CrHfF6 [#139], no spin / PBEsol / energy relative to the ferromagnetic start 1895 meV per Cr atom
Sb2CrO2S3 [#139], spins alternating (110) planes / HISS (remark: doubtful: it includes the strain energy of another functional's geometry) / energy relative to the ferromagnetic start 88.47 meV per Cr atom